* TiTe3O8 (Ia-3): r2SCAN meta-GGA highest phonon frequency 863 cm-1, mean phonon frequency 347 cm-1, Debye temperature of the mean phonon frequency 666 K, widest phonon gap 46 cm-1, zero point energy 64.6 meV/atom, isochoric specific heat at 298 K 0.413 J/(g K)
* Sr2TiO(PO4)2 (Cc): r2SCAN meta-GGA rms displacement along one axis at 298 K (Sr) 0.095 Å, rms displacement along one axis at 298 K (Ti) 0.068 Å, rms displacement along one axis at 298 K (P) 0.067 Å, rms displacement along one axis at 298 K (O) 0.092 Å
* MgCdTe2 (Cm): r2SCAN+rVV10 highest phonon frequency 279 cm-1, highest longitudinal phonon frequency at gamma 279 cm-1, mean phonon frequency 131 cm-1, Debye temperature of the mean phonon frequency 251 K, widest phonon gap 80 cm-1, zero point energy 24.3 meV/atom
* MoO2F (#8): r2SCAN+U volume 14.5 Å³/atom
* GaZn2AgO4 (#121): r2SCAN meta-GGA electronic permittivity 4.93, ionic permittivity 4.99, refractive index 2.22, birefringence 0.030, reflectance below the gap 0.144, electronic polarisability 13.6 Å³ per formula unit
* CdIn2Se4 (I-42m), electrons: HSE06 with spin–orbit coupling highest power factor over relaxation time (300 K) 1.5 ×10¹⁰ W/(m K² s), highest power factor over relaxation time (600 K) 4.1 ×10¹⁰ W/(m K² s), highest power factor over relaxation time (900 K) 7.4 ×10¹⁰ W/(m K² s)
* CeB4O8H2Cl (#9): r2SCAN+U and HSE06 highest polar longitudinal frequency 3652 cm-1
* Ba2Zn7F18 (P-1), electrons: HSE06 with spin–orbit coupling Seebeck coefficient at 900 K (doping 1e+18 per cm³) -545 μV/K, Seebeck coefficient at 900 K (doping 1e+19 per cm³) -348 μV/K, Seebeck coefficient at 900 K (doping 1e+20 per cm³) -164 μV/K